Q: What does HISS give for Mg2Zn6S2Te5I [Cm, No. 8] (well-separated dopants) (remark: doubtful)?
A: The calculated widest gap near the Fermi level is 1.930 eV.

Task: estimate the DFT-PBEsol result for LaCrCl2F4 [I4/mmm] (remark: doubtful).
Answer: electron effective mass 0.87 electron masses

Task: estimate the vdW-DF2 result for the (110) facet of Sc5Ru4Ga [P4/mmm, No. 123] (film thickness 9.1 Å).
Answer: work function 4.3 eV

Task: estimate the PBEsol+D3 result for the (10-11) facet of MgBe2N2 [P-3m1, No. 164] (film thickness 6.8 Å).
Answer: electron affinity 1.2 eV

Q: What does DFT-r2SCAN give for the (11-20) surface of Ti4SiC2As [P-6m2] (6.2 Å film)?
A: The surface energy is 2.2 J/m².

Q: What does DFT (LDA) give for a nanosheet of HfSTe [P2/m, No. 10] (thickness 1 layer)?
A: The work function is 5.2 eV.

Q: What does DFT-r2SCAN give for the (110) facet of TiNbWAl [P4mm, No. 99] (film thickness 6.9 Å)?
A: The surface energy is 2.4 J/m².

Task: estimate the DFT-HSE06 result for the (110) facet of TaAu2Cu [P4mm, No. 99] (film thickness 8.1 Å).
Answer: work function 4.5 eV